DFT results

compound	functional	remark	shortest bond from adsorbate Ti to surface N [Å]	shortest bond from adsorbate Ti to surface Ti [Å]	shortest bond from adsorbate N to surface Ti [Å]	Ti-Cl bond length within the adsorbate [Å]	Cl-H bond length within the adsorbate [Å]	Ti-N bond length within the adsorbate [Å]
Ti(HCl)(NH2) on the N/Ti-terminated (100) surface of TiN	rev-vdW-DF2	some starts fell apart, so it may be short-lived	1.90	2.83	2.23	2.39	1.48	2.02